First-principles data

Task: estimate the GGA-PBEsol result for In4GaTe3Se2 in R3m.
Answer: energy of formation -0.32 eV/atom

Task: estimate the r²SCAN result for MoSiC2 in R3m.
Answer: energy of formation 0.21 eV/atom

Q: What does r²SCAN give for Zr$_4$TiN$_5$ in I4/m, no. 87?
A: The energy of formation is -1.91 eV/atom.

Task: estimate the DFT-LDA result for Co$_2$PdNi$_6$ in C2/m, no. 12 (remark: doubtful: it includes the strain energy of another functional's geometry).
Answer: energy of formation 0.04 eV/atom

Task: estimate the GGA-PBEsol result for Cd$_3$HgS$_3$Te in Pmm2, no. 25.
Answer: energy of formation -0.47 eV/atom

Q: What does r2SCAN+SOC give for Ti4Nb3Pt2 in P-3m1?
A: The energy of formation is -0.54 eV/atom.

Task: estimate the r2SCAN+D3(BJ) result for Te$_4$As$_3$PS$_2$ in Cm, no. 8.
Answer: energy of formation -0.01 eV/atom

Task: estimate the HSE result for LaScO3 in R-3.
Answer: energy of formation -3.56 eV/atom

Q: What does r²SCAN give for Y$_4$AgIn in P4/mmm, no. 123?
A: The energy of formation is -0.31 eV/atom.

Task: estimate the HSE result for MgZn$_3$S$_2$Se$_2$ in Pm, no. 6.
Answer: energy of formation -1.05 eV/atom

Task: estimate the GGA-PBEsol result for Zr$_4$Co$_5$RhNi$_6$ in Fmmm, no. 69.
Answer: energy of formation -0.36 eV/atom

Task: estimate the HSE result for Mg2Zr2Ti in I4/mmm (remark: doubtful: it includes the strain energy of another functional's geometry).
Answer: energy of formation -0.01 eV/atom

Q: What does DFT-LDA give for Ni$_6$Ag$_2$SnPb$_{11}$ in Pm, no. 6 (remark: doubtful: it includes the strain energy of another functional's geometry)?
A: The energy of formation is 0.18 eV/atom.

Q: What does PET-OMat-S (machine-learned potential) give for MgBe$_3$C$_4$N$_8$ in I222, no. 23?
A: The energy of formation is -0.56 eV/atom.

Q: What does PET-OMAD-S (machine-learned potential) give for MgPtAgGa in F-43m, no. 216?
A: The energy of formation is -0.46 eV/atom.

Q: What does r²SCAN give for CaCuAs in P-62m?
A: The energy of formation is -0.84 eV/atom.